First-principles data

r2SCAN+rVV10 predicts that cobalt cluster (3 atoms) on SiO2 (α-cristobalite, (101) surface, 4.9 Si-CH3 per nm²) (lowest form found, unreacted with the surface) (remark: this method missed its lab check; rests on an intact structure that is metastable against reacting with the surface; the reference is hcp Co, though this method puts fcc lower) has an energy per atom above the bulk-metal reference of 3.10 eV.

rev-vdW-DF2 gives a 5-atom Au cluster on CH3-terminated Si(111), with one CH3 per top-layer Si atom (lowest form found, unreacted with the surface) (remark: the same calculation in r2SCAN+rVV10 missed its lab check; a larger cell may hold a lower, longer shape) an energy per atom above the bulk-metal reference of 1.47 eV, a per-atom atomisation energy of the adsorbed cluster into gas-phase atoms, leaving the clean slab of 1.90 eV and a ΔE of fission into supported clusters of size 3 and 2 of 1.79 eV.

r2SCAN+rVV10 gives a 6-atom Cu cluster on TiN(111), with a full layer of O in the places of the next N, and H on one O in three (lowest form found, unreacted with the surface) (remark: this method missed its lab check; rests on an intact structure that is metastable against reacting with the surface; an idealized termination) an energy per atom above the bulk-metal reference of 1.49 eV, a per-atom atomisation energy of the adsorbed cluster into gas-phase atoms, leaving the clean slab of 2.65 eV, a ΔE of fission into supported clusters of size 4 and 2 of 2.51 eV and a ΔE of fission into supported clusters of size 3 and 3 of 1.99 eV.

r2SCAN+rVV10 gives a 2-atom Ru cluster on β-Si3N4(10-10) with 4.5 NH2 and 4.5 NH per nm² (lowest form found, unreacted with the surface) (remark: this method missed its lab check; may include a change of the surface itself) an energy per atom above the bulk-metal reference of 4.09 eV and a per-atom atomisation energy of the adsorbed cluster into gas-phase atoms, leaving the clean slab of 2.58 eV.